DFT (r2SCAN) predicts that largely disordered Hf3Pt on amorphous Al2O3 (remark: a learned potential made the glass; this method failed its lab check) has a Φ_m,eff of 3.312 eV.

r²SCAN+rVV10 predicts that InGaSb₂(100) [zincblende (110)] on BaSrTi₂O₆(100) [perovskite (110)] has a separation work of 0.71 J/m2, a minimum atom–atom distance between film and substrate of 1.90 Å and an interfacial dipole shift of 0.88 eV.

hybrid DFT (HSE06) gives Se-doped Er₃Si₅(0001)/Si(111) interface (Se on Si site) (1.3×10¹⁴ per cm²) (remark: this method puts another site lower; a lone dopant may differ; an idealized interface; the same calculation in r2SCAN failed its lab check) an n-type Schottky barrier height of 0.16 eV and a Schottky barrier height for holes of 0.99 eV.

a dielectric-dependent hybrid + spin-orbit coupling predicts that β-Ga2O3/β-Al0.25Ga1.75O3 on β-Al0.25In0.25Ga1.5O3(−201) (remark: this method failed a lab check: barrier for holes) has a hole barrier from β-Ga₂O₃ into β-Al₀.₂₅Ga₁.₇₅O₃ of -0.006 eV.

hybrid DFT (HSE06) predicts that O as an interstitial at the interface of TiSi(101) on Si(001) (1.69×10¹⁴ per cm²) (remark: another sort of site lies lower; an idealized interface; the same calculation in r2SCAN failed its lab check) has an energy of an interstitial in Si away from the interface, relative to the main interface site of 0.28 eV, an energy of an interstitial at the interface relative to the main interface site of 0.00 eV and a ΔE (interstitial in TiSi interior minus main interface site) of 1.22 eV.

r²SCAN+rVV10 gives CaF₂(110) on Al(110) (remark: this method missed its lab check) a total (electronic + ionic) dielectric constant of the film's bulk phase along the interface normal of 7.05 and a bulk-crystal electronic permittivity of the film material in the film's out-of-plane direction of 2.20.

r²SCAN+rVV10 predicts that Zr₅Te₄(110) on AlN(10-10) (remark: this method failed a lab check: work of separation) has a separation work of 1.01 J/m2.

r²SCAN+rVV10 gives MnAs(10-10) on ZrSi₂(010) a separation work of 2.34 J/m2, a minimum atom–atom distance between film and substrate of 2.57 Å and a Φ(MnAs) − Φ(ZrSi₂) of 1.58 eV.

r²SCAN+rVV10 predicts that TlAgTe(001) on HfS₂(0001) has a separation work of 0.28 J/m2, a minimum atom–atom distance between film and substrate of 3.20 Å and an interfacial dipole shift of -0.93 eV.

r²SCAN+rVV10 predicts that IrO₂(100) on YAg(110) has a separation work of 4.41 J/m2, a minimum atom–atom distance between film and substrate of 2.06 Å and a Φ(IrO₂) − Φ(YAg) of 2.71 eV.

r²SCAN with HSE06 band edges predicts that largely disordered OsZr on amorphous HfO2 with 2 O/nm² between them (remark: a learned potential made the glass; doubtful) has a hole injection barrier of 4.181 eV.

HSE06 + spin-orbit coupling gives the GaSb/InAs₀.₆₈₇₅Sb₀.₃₁₂₅ interface (substrate: GaSb(001)) (remark: a layer has next to no gap) a hole barrier from GaSb into InAs₀.₆₈₇₅Sb₀.₃₁₂₅ of 0.214 eV and a theoretical band gap E_g of GaSb of 0.589 eV.